First-principles data

Task: estimate the RPBE on rescaled r²SCAN geometries result for the Cu-N pair (Cu on Mo's site and interstitial N) in Mo in Im-3m (108-site supercell, 1.92 Å apart, sharing 4 host neighbours, N beside 5 Mo) (remark: not checked against measurements; the interaction reaches far, so further shells and periodic images may matter).
Answer: E<sub>b</sub> (positive if bound) 0.629 eV

Task: estimate the r2SCAN meta-GGA result for Fe on B's site in Al7BN8 in Cm (an ordered alloy).
Answer: on-site magnetic moment of Fe in the 0 charge state, integrated over the PAW sphere 3.90 μB and on-site magnetic moment of Fe in the -1 charge state, integrated over the PAW sphere 3.45 μB

Q: What does DFT-LDA give for antipolar Pbca-ZrO<sub>2</sub> with 12.5% of the host cations replaced by aluminum and 3.12% of the oxygen sites left vacant to compensate (in-plane lattice fixed to the polar phase's (111) plane at -2% biaxial strain, most stable orientation of this phase, one Zr<sub>28</sub>Al<sub>4</sub>O<sub>62</sub> special quasirandom structure) (remark: not checked against measurements)?
A: The shortest pseudocubic lattice parameter is 4.932 Å, the intermediate pseudocubic lattice parameter is 4.985 Å and the longest pseudocubic lattice constant is 5.111 Å.

Q: What does r²SCAN+rVV10 on rev-vdW-DF2 geometries give for an ordered monolayer of the alkene C10H20 (C-H* + R-CH=CH2 → C-CH2CH2R*, R = octyl) on H-passivated diamond(111) surface, with every outermost C atom capped by one H (surface density 3.65 molecules per nm², 1 in each cell) (remark: this kind of calculation missed its lab check; such changes were mostly too negative)?
A: The ΔΦ (vacuum level shift, no band bending) is -0.35 eV.